With HSE03, we obtain for a sheet of ZrSSe a calculated Eg (direct) of 1.862 eV.